r2SCAN gives PbVS3 (space group Cmc21) (spins alternating (001) planes) (remark: doubtful: it includes the strain energy of another functional's geometry) an energy relative to the ferromagnetic start of 34.30 meV per V atom.
TPSSh gives NaMnBi (space group P4/nmm) a net magnetic moment of 0.00 μB per atom.
HSE06 gives CaMg2AsSb (space group P3m1) a calculated smallest direct gap of 1.698 eV.
SevenNet-l3i5 (machine-learned potential) gives Sn3Pb5O8 (space group I4mm) an elastic constant C44 of 10.17 GPa and a Poisson's ratio (Hill average) of 0.284.
PET-MAD-S 1.6 (machine-learned potential) gives LaAlTiO5 (space group C2/c) (+1.5% biaxial strain in the (001) plane) a volume of 12.8 Å³ per atom.
MACE-MPA-0 (machine-learned potential) predicts that Mg4Ir3RhPt4Zn4 (space group P-43m) has a shear modulus (Hill average) of 55.54 GPa, a Young's modulus (Hill average) of 149.1 GPa, an elastic constant C11 of 187.2 GPa, an elastic constant C12 of 142.7 GPa, an elastic constant C44 of 100.8 GPa and a Poisson's ratio (Hill average) of 0.342.
PET-OMat-S (machine-learned potential) gives YVNO (space group P4/mmm) an elastic Debye temperature of 588.8 K.
PBEsol predicts that HfMnC (space group P-62m) (-2.4% biaxial strain in the (0001) plane, other dimensions held) has a density of states within about 0.2 eV of the Fermi level of 0.582 states/eV per atom, an energy relative to the unstrained cell of 28.72 meV/atom and a mean in-plane stress, positive in tension of -18.29 GPa.